compound & symmetry & system & method & result \\
\hline
clean AlSb (110) & - & neutral Bi atom on Sb's site, 1.61 nm² surface cell & r2SCAN+rVV10 & Bader charge of Bi in the topmost layer -1.30 e; Bader charge of Bi in the first subsurface layer -1.64 e; third-layer Bi Bader charge -1.65 e; Bader charge of the Bi atom in the fourth atomic layer -1.67 e; QTAIM charge of the Bi atom in the sixth atomic layer -1.68 e \\
ZnTe & F-43m & Bi on Te's site & r2SCAN+rVV10 & bismuth Bader net charge at a total defect charge of +1 -0.17 e; bismuth Bader net charge at a total defect charge of 0 -0.33 e; bismuth Bader net charge at a total defect charge of -1 -0.48 e \\